Simulation summary

With HSE06+D3(BJ), we obtain for a neutral Ta vacancy (site 2 of 2) in PtSnTa2Se8 (P3m1) (36-atom cell, from the pure elements) (remark: doubtful: it includes the strain energy of another functional's geometry) an E_f of 3.62 eV. With DFT-PBEsol, we obtain for a neutral O vacancy (site 2 of 4) in HfVSi2O7 (C2) (33-atom cell, from the pure elements) an E_f of 5.57 eV. With DFT-r2SCAN, we obtain for a neutral native N interstitial in TaCa5N4F2 (Amm2) (36-atom cell, from the pure elements) (remark: doubtful: a missing or small moment may come from starting with too little spin, or none) an E_f of -3.05 eV. With SOGGA, we obtain for a neutral O vacancy (site 2 of 4) in KLuW2O8 (C2/c) (24-atom cell, from the pure elements) (remark: doubtful: it includes the strain energy of another functional's geometry) an E_f of 5.88 eV. Calculations on a neutral Ge vacancy (next to 1 Si and 3 Sn) in Si2GeSn (P3m1) (36-atom cell, from the pure elements) with DFT-r2SCAN (remark: doubtful) yield an E_f of 1.61 eV. Calculations on a neutral Ni-on-Sb antisite defect (4-fold site) in Ni4PdLa2Sb3 (P-4m2) (30-atom cell, from the pure elements) with r2SCAN+rVV10 yield an E_f of 2.93 eV. With DFT-PBEsol, we obtain for a neutral Mg-on-Ge antisite defect in Rh3Mg2Ge2 (R-3m) (28-atom cell, from the pure elements) an E_f of 0.82 eV. With DFT-r2SCAN, we obtain for a neutral Pd-on-Pt antisite defect (site 3 of 5) in PdPt14W (P4/mmm) (32-atom cell, from the pure elements) an E_f of -0.02 eV. With DFT-HSE06, we obtain for a neutral C-on-Si antisite in Sc2Mn2CSi2 (I4/mmm) (35-atom cell, from the pure elements) (remark: doubtful: it includes the strain energy of another functional's geometry) an E_f of -1.94 eV. With DFT-r2SCAN, we obtain for a neutral C-site vacancy (site 1 of 4) in NbHf6C7 (R-3m) (42-atom cell, from the pure elements) an E_f of 0.80 eV. Calculations on a neutral O interstitial in Ti2CSb (R-3m) (28-atom cell, from the pure elements) with DFT-PBEsol yield an E_f of -2.16 eV. With DFT-PBEsol, we obtain for a neutral Se-site vacancy (site 4 of 5) in BiSn2SbSe5 (Cm) (36-atom cell, from the pure elements) an E_f of 1.70 eV.